* parallel bilayer of H-WTe2 on SnS2 midway between AbC AbA and AbC BcB stacking, atomic planes listed from the bottom, A/B/C for anions, layers strained to share one in-plane unit cell: DFT (LDA) (remark: not checked against measurements; rough, as the gap is nearly or fully closed) energy relative to AbC AbA stacking 16.83 meV per unit cell, interlayer separation measured between the facing planes of atoms 3.185 Å, potential step (top vacuum minus bottom vacuum) 314.9 mV